DFT results

formula; space group; method; ordinary refractive index at 589 nm; index of refraction for c-polarized light (589 nm)
Cs3CaHg2Cl9; P-3m1; r²SCAN+rVV10 shifted to the HSE06 gap; 1.93; 1.89